## a-TiO2 with an OH site density of 4.1 sites/nm², reaction [C4H9O3P]H* + MoO2Cl2 → [C4H9O3P]MoO2Cl* + HCl at a full inhibitor layer of butylphosphonic acid (bound by BuPO3H2 + OH* → PC4H10O3* + H2O; 3.4 per nm²), 1.46 nm² surface unit cell
r2SCAN+rVV10 results
remark: not checked against measurements; from a constrained structure, not a true saddle; one patch of a glass that a learned potential made; the products lie above the transition state
ΔETS (vs. separated reactants): -0.30 eV

## decomposition of surface-bound CHNH2 to surface-bound NH2 and CH on silicon-terminated Mo3Si(110)
rev-vdW-DF2 results
remark: this method missed its lab check
forward barrier Ea,fwd, referenced to the adsorbed reactant: 0.97 eV

## AlN, defect pair of an Al-site vacancy and O incorporated on the N sublattice, charge 0, spin 1, about Cs symmetry, nucleus: Al with 4 N at 1.87 to 1.89 Å, 1.87 Å from the atom with the most spin, mean of 2 alike, the lower in isotropic coupling's size of 2 such
HSE06 results
remark: the isotropic part lacks core polarization
a_iso(²⁷Al): -13.4 MHz
²⁷Al dipolar hyperfine coupling b (A∥ = a_iso + 2b): 0.46 MHz

## the reaction CH3C(O)2CHC(CH2)O* → CH3C(O)2CHC(CH)O* + H* on Mo(110)
r2SCAN+rVV10//rev-vdW-DF2 results
remark: not checked against measurements
reaction energy with each species adsorbed separately: -0.20 eV

## gas-phase dissociation CoCp(CO)(NH3) → Co(CO)(NH3) + Cp
ωB97M-V//ωB97X-D3(BJ) results
remark: not checked against measurements; the double hybrid and the other functionals disagree; a ground state's spin is unsure
D_0: 2.84 eV

## wurtzite-structure Al0.75Sc0.25N with 8.33% of its cation sites occupied by Ga, (0001) monodomain film, in-plane biaxial strain -2%, a single quasi-random Al32Sc12Ga4N48 configuration
PBEsol results
remark: the same calculation in r2SCAN+rVV10 missed its lab check
piezoelectric modulus d33,f of a laterally clamped film along the surface normal: 5.60 pm/V

## gaseous GeI, name: iodogermylidyne radical
r2SCAN-D4//ωB97X-D3(BJ) results
remark: not checked against measurements; probably a little low, as the bonds to iodine come out too short
vertical electron affinity: 1.41 eV
vertical photodetachment energy of the anion: 1.67 eV

## bond scission step CCHCHCHC* → CCHCHCC* + H* on the Al/Ni-terminated (110) facet of NiAl at an initial coverage of 8.5 O* per nm², 0.94 nm² surface supercell
RPBE//rev-vdW-DF2 results
remark: not checked against measurements; the layer rearranges into a higher form than its reference, and a lower one may exist
reaction energy with each species adsorbed separately: 1.59 eV

## a single Mo adatom on Co(0001) with Ag in a quarter of its top layer
transition-state theory on RPBE results
remark: not checked against measurements; functionals disagree on its spin; the added element's arrangement is assumed; the prefactor is assumed, and may be tenfold off
exchange frequency per pathway with a surface atom at 25 °C: 0.00023 s⁻¹
exchange frequency per pathway with a surface atom at 100 °C: 0.47 s⁻¹
exchange frequency per pathway with a surface atom at 250 °C: 2800 s⁻¹
exchange frequency per pathway with a surface atom at 400 °C: 340000 s⁻¹

## shorted Hf0.5Zr0.5O2-based FeCAP (Pca21 phase, (001) orientation) with Cu(001) electrodes, 8 cation layers thick, ordered alloy, fcc Cu strained to match the film, abrupt interfaces, single domain, polarization relative to cubic fluorite
PBEsol with a finer k-mesh on r2SCAN+rVV10 geometries results
remark: the same calculation in r2SCAN+rVV10 missed its lab check; includes any change in the interface's bonding
n-type SBH difference between polarization states (away from minus toward the electrode): -0.07 eV

## NH2/NH-terminated amorphous Si3N4 (4.3 NH2/nm², 4.3 NH/nm²), pinacolborane adsorbed, 1.16 nm² surface unit cell
optB88-vdW//r2SCAN+rVV10 results
remark: not checked against measurements; one patch of a glass that a learned potential made; the slab has a lower form
ΔE_ads for the molecularly adsorbed state (negative = stable): -1.00 eV

## aqueous half-reaction [TeO2(OH)4]²⁻ + 2 H⁺ + 2 e⁻ ⇌ [TeO2(OH)2]²⁻ + 2 H2O
ωB97M-V/C-PCM//B3LYP-D4 with no outer waters results
remark: the same calculation in ωB97M-V/SMD missed its lab check
standard reduction potential vs. SHE: 0.82 V

## gaseous GaH2(NMe2), name: (dimethylamido)dihydridogallium
ωB97M-V//ωB97X-D3(BJ) results
remark: not checked against measurements; the ion is at best metastable
adiabatic EA: -0.05 eV
vertical photodetachment energy of the anion: 0.71 eV

## reaction SiCl* + H* → HCl* + Si* on Si-terminated MnP-type RhSi(011) (axes b < a < c)
harmonic transition-state theory on r2SCAN+rVV10//rev-vdW-DF2 results
remark: the same calculation in rev-vdW-DF2 missed its lab check on barriers
200 °C forward rate constant per site at unit coverages, log10(k/s⁻¹): -2.8
300 °C forward rate constant per site at unit coverages, log10(k/s⁻¹): 0.0
400 °C forward rate constant per site at unit coverages, log10(k/s⁻¹): 1.9
common logarithm of the rate constant of the back reaction in s⁻¹ per site, at 300 °C and unit coverages: 8.5

## alpha-Ga2O3 in R-3c, Cu incorporated on the Ga sublattice
r2SCAN with HSE06 band edges results
remark: less sure for a partly filled d or f shell; a charge may not be stable; the host's gap may be too narrow; this method missed its lab check
(-/2-) charge transition level above the VBM: 4.48 eV
(-/2-) charge transition level below the CBM: 0.16 eV

## orthorhombic TiSi2 in Fddd, F interstitial defect, preferred site, F from HF with H2 evolution
RPBE on rescaled r2SCAN geometries results
remark: not checked against measurements
solution energy without ZPE correction: 3.05 eV
impurity solution energy after r2SCAN zero-point correction: 2.99 eV

## θ-Al2O3 in C2/m, defect pair of an O-site vacancy and an Al-site vacancy, charge +1, spin 1, on the Al site with 4 O at a mean 1.77 Å and the O site with 3 Al at a mean 1.83 Å, about C1 symmetry, nucleus: Al with 6 O at 1.85 to 1.99 Å, 1.89 Å from the atom with the most spin, mean of 2 alike
r2SCAN on HSE06 geometries results
e²qQ/h of ²⁷Al: 3.18 MHz
Voronoi atomic spin population ρ: -0.006 electrons

## self-trapped holes (a peroxide at charge +2) in amorphous InGaZnO4 of low density (5.24 g/cm³), on atoms within a few Å of an O site at the top of the valence band, originally bonded to Ga at 1.88 Å, Zn at 1.94 Å, In at 2.01 Å, Fermi level at the conduction band minimum, against the perfect film
HSE06 results
remark: a learned potential made the glass; not checked against measurements, and a related check on crystals missed; one site in one model
defect formation energy, q = +2: 3.66 eV

## the gas-phase reaction Co(triaz)3 → Co(triaz)2 + triaz, triaz: 1,3-diisopropyltriazenido
a collision-limit estimate on r2SCAN-D4//PBE0-D3(BJ) results
remark: not checked against measurements; the functionals disagree widely; a ground state's spin is unsure
upper bound on log10(k∞/s⁻¹) at 200 °C: -0.3
upper bound on log10(k∞/s⁻¹) at 300 °C: 4.2
upper bound on log10(k∞/s⁻¹) at 400 °C: 7.3

## aqueous-phase reaction between H2O and SiF(OH)2(SiH3) forming SiF(OH)3 and SiH4, 1 M in pure H2O, no dissociation, no explicit solvent waters
LC-ωPBE-D3(BJ)/SMD//B3LYP-D4 results
remark: checked against only a few measurements
ΔG of reaction (25 °C): -114.3 kJ mol⁻¹

## low quartz (SiO2), C interstitial defect, M_tot = 1 μ_B at q = +1, M_tot = 0 μ_B at q = 0
HISS results
remark: one charge is never the lowest (negative U); the same atoms are lower as another defect; this method missed its lab check
(+/0) charge transition level above the VBM: 3.16 eV
(+/0) charge transition level below the CBM: 5.81 eV

## an adlayer of CH3CH(CH2)CH3 on Al-terminated RuAl(100), 1.07 nm² cell
rev-vdW-DF2 results
remark: a forced packing, past saturation
work function Φ at 6.5 nm⁻²: 4.15 eV
average net Bader charge on each adsorbate at 6.5 nm^-2: -0.75 e
work function Φ at 8.4 nm⁻²: 3.60 eV
average net Bader charge on each adsorbate at 8.4 nm^-2: -0.71 e

## aqueous conversion of [Fe(C2H3O2)2(H2O)4]⁺ (octahedral, sextet, ligand bound by 2 carboxyl O) to [Fe(C2H3O2)2(H2O)3]⁺ (pentagonal bipyramidal, sextet, ligand bound by 4 carboxyl O), balanced by liquid water; ligand, in any protonation state: acetate
ωB97M-V/SMD//B3LYP-D4 with 12 explicit outer waters and a learned potential's vibrations results
remark: not checked against measurements; unsure by about 10 kJ/mol
standard Gibbs energy difference (products − reactants) at 25 °C: 4.0 kJ mol⁻¹

## the gas-phase dissociative ionization e⁻ + SnH2(OMe2) → SnH(OMe2)⁺ + H + 2 e⁻
PBE0-D3(BJ)//ωB97X-D3(BJ) results
remark: not checked against measurements
minimum energy thermochemically required for the reaction at 0 K: 8.64 eV